Calculated properties

- isolated Ni adatom at the B-type step (triangular microfacet) on Al(111): r2SCAN+rVV10 (remark: this method missed its lab check on metal adatoms; one such structure, met by chance) adsorption energy relative to the gas-phase atom after incorporation into or restructuring of the surface -5.279 eV